Ba₃CaTc₂N₆ (P-3m1, trigonal) by r²SCAN => r2SCAN-calculated gap in the absence of spin-orbit effects 1.29 eV
SrMgBiH (P4/nmm) by r²SCAN => r2SCAN-calculated gap in the absence of spin-orbit effects 0.82 eV